DFT results

Compound, Symmetry, System, Functional, Remark, Result
Ba₂Nb₂O₇, C2/m, -1.5% uniaxial strain along [010], GGA-PBEsol, -, low-frequency dielectric constant 8
ThSe₂Cl₂, C2/m, -, rev-vdW-DF2, -, computed E_gap 0.8 eV
ZrIr₂Zn, P4/mmm, -, SevenNet-0 (machine-learned potential), -, cell volume per atom 16 Å³/atom
AgPt, P4/nmm, -, WC, -, computed E_gap 0.0 eV
LaNi₂P₂, I4/mmm, on the lattice of ZrNi2P2, BEEF-vdW, without LO-TO splitting, highest phonon wavenumber at q = 0 (without LO–TO splitting) 413 cm⁻¹
Sr₂Al₃Zn, R-3m, -, HSE06 hybrid DFT, -, computed E_gap 0.0 eV
NiPdSi₄, P4/mmm, -, GGA-PBEsol, -, polycrystalline transverse sound velocity 2.493 km s⁻¹; elastic Debye temperature θ_D 344.7 K
Pd5In, R32, -, GGA-PBEsol, -, computed E_gap 0.0 eV
Au₂TiAl, P4/mmm, -, r2SCAN meta-GGA, doubtful, avg. Fermi velocity v_F 5.962 10⁵ m/s
Sc₆CoNi₃Zn₂, I4mm, -, GGA-PBEsol, -, density of states within about 0.4 eV of the Fermi energy 0.695 states/eV per atom; highest zone-center phonon frequency of the computed cell 277.5 cm⁻¹; mixing energy relative to Sc₃Co₂Zn and Sc₃Ni₂Zn in the P4/mmm structure -0.204 meV atom⁻¹
Ta₂NbWRu₂, Cmmm, +3% uniaxial strain along [001], HSE06 hybrid DFT, -, computed E_gap 0.0 eV
Hf₃S, R-3c, on the lattice of Ti3S, GGA-PBEsol, without LO-TO splitting, highest phonon wavenumber at q = 0 (without LO–TO splitting) 554 cm⁻¹